According to transition-state theory on r²SCAN+rVV10, (2,4-dimethylpentadienyl)(ethylcyclopentadienyl)ruthenium adsorbed on a full inhibitor layer of ethanol (bound by EtOH → C2H5O* + ½ H2; 5.7 per nm²), less one molecule per cell, on bare Ru(0001) (1.57 nm² cell) (remark: not checked against measurements; with estimated vibrations) has a log10 of the rate constant of molecular desorption in s⁻¹ (150 °C) of 12.5. According to r²SCAN+rVV10, the reaction [C2H2N3]* + Mo(CO)6 → [C2H2N3]Mo(CO)5* + CO at a full inhibitor layer of 1,2,4-triazole (bound by triazole → C2H2N3* + ½ H2; 5.6 per nm²) on bare TiN(100) (1.78 nm² cell) (remark: not checked against measurements) has a reaction energy (from the separated reactants to the adsorbed products) of -0.18 eV and a reaction energy (from the separated reactants to the separated products) of 0.06 eV. According to rev-vdW-DF2//r²SCAN+rVV10, the reaction O-H* + HfCl4 → O-HfCl3* + HCl at a full inhibitor layer of 1,3-dimethylimidazol-2-ylidene (bound by IMe + H* → C5H9N2*; 0.8 per nm²) on amorphous HfO2 with 6.7 OH per nm² (1.19 nm² cell) (remark: not checked against measurements; one patch of a glass that a learned potential made) has a reaction energy (from the separated reactants to the separated products) of -1.10 eV. According to r²SCAN+rVV10, the reaction MoCl5 → MoCl4* + Cl* at a full inhibitor layer of phenylphosphonic acid (bound by PhPO3H2 + OH* → PC6H6O3* + H2O; 3.6 per nm²) on amorphous Al2O3 surface bearing 7.2 OH groups per nm² (1.11 nm² supercell) (remark: an unconfirmed saddle; one patch of a glass that a learned potential made; the slab has a lower form) has a Bader charge of the reacting Al atom at the transition state of 2.59 e, a Bader charge of the reacting O atom at the transition state of -1.39 e, a Bader charge of the reacting Mo atom at the transition state of 2.08 e and a Bader charge of the reacting Cl atom at the transition state of -0.53 e.